Task: estimate the PBEsol result for AuCu₂In in P3m1.
Answer: theoretical band gap 0.0 eV

Task: estimate the PBEsol result for chalcopyrite copper gallium telluride.
Answer: density 6.014 g/cm³, mean distance to the nearest neighbour 2.568 Å, lattice constant a 5.989 Å, lattice constant c 11.96 Å and mean distance from the Cu site to its 4 nearest neighbours 2.543 Å
Experimentally, it has a density of 5.99 g/cm³ (chalcopyrite) and a = 5.994 Å (chalcopyrite).

Q: What does PBEsol give for TiSiC₂ in R3m (+2% biaxial strain in the (0001) plane, other dimensions held) (remark: without LO-TO splitting)?
A: The highest zone-center phonon is 720 cm⁻¹.

Q: What does PET-MAD-S 1.6 (machine-learned potential) give for ordered Hf₀.₅Zr₀.₅NbN₂ in P6̄m2?
A: The formation energy is -1.7 eV per atom.